| Formula | System | Functional | Remark | Result |
|---|---|---|---|---|
| reaction Rh(acac)(cod)* → Rh(CH3C(O)CHC(CH2)O)(cod)* + H* on Rh(211) precovered with 7.9 NH per nm² | 1.78 nm² cell, acac: acetylacetonate, cod: 1,5-cyclooctadiene | harmonic transition-state theory on r2SCAN+rVV10//rev-vdW-DF2 | the same calculation in rev-vdW-DF2 missed its lab check on clean surfaces' barriers; the slab's lower magnetic state isn't used; may be too fast, as any rise to the separated fragments isn't counted | log10(kf/s⁻¹) at 200 °C 1.3; log10(kf/s⁻¹) at 300 °C 3.1; log10(kf/s⁻¹) at 400 °C 4.4 |
| Si (elemental silicon) | defect pair of Se at a substitutional site and Ge at a substitutional site, spin state with total moment 1 μB for defect charge +1 and 0 μB for defect charge 0 | DD-r2SCAN | such values missed their lab check | emission FWHM at 0 K for electron capture in charge state +1 0.06 eV; FWHM at 0 K of the luminescence from hole capture by a centre of charge 0 0.06 eV |